Calculated properties

compound, space group, case, functional, magnetic moment per atom [μB/atom]
PtFeCo6, Fm-3m, -, PBEsol, 1.61
S₁₀Sn₄V, C2/m, "atomically thin sheet, number of layers: 2", PBE+D3(BJ), 0.07
Ag₄AuEu, Cmmm, -, r2SCAN, 1.20
F₄FeMg, Cmmm, "(100) face, 13.3 Å thick film", r2SCAN, 0.67